Calculated properties

| Formula | Space group | Method | Remark | Energy of mixing from KHS and CsHS in the R3m structure [meV/atom] |
|---|---|---|---|---|
| KCs<sub>3</sub>H<sub>4</sub>S<sub>4</sub> | R3m, rhombohedral | PBEsol+D3(BJ) | doubtful: it includes the strain energy of another functional's geometry | 17.47 |